* Ag$_{2}$MgGeSe$_{4}$ (space group #82): r2SCAN lattice thermal conductivity in its best direction at 300 K by the Boltzmann equation in r2SCAN 0.54 W/(m K)
* AgZnGaS$_{3}$ (space group #21), temperature: 300, bands: hse06, carriers: holes, doping: 19: perturbation theory (r2SCAN) electronic permittivity, as AMSET was given it 6.1
* CsN (space group P-1): HSE06 theoretical band gap 0.00 eV
* ThCu$_{4}$Au (space group #216): r2SCAN with the coupling to phonons Sommerfeld coefficient γ in r2SCAN 9.82 mJ/(mol K²)